Calculated properties

Calculations on Ga<sub>2</sub>ScYN<sub>4</sub> [P2/m] with LDA yield a bulk modulus K of 215 GPa.

Calculations on Al<sub>3</sub>Zr<sub>3</sub>Y<sub>2</sub> [Amm2] with SevenNet-0 (machine-learned potential) yield a bulk modulus K of 67 GPa.